Computed values

At the PBE level, CeRh2B2C (I4/mmm) shows an enthalpy of formation of -0.62 eV/atom.

At the HSEsol level, CdIn₂Se₄ (I4̄2m) shows an enthalpy of formation of -0.69 eV/atom.

According to r²SCAN, Co₄Na₇O₁₂ (C2) has an enthalpy of formation of -1.39 eV/atom.

At the r²SCAN level, F₆Pt (R3̄) shows an enthalpy of formation of -1.23 eV/atom.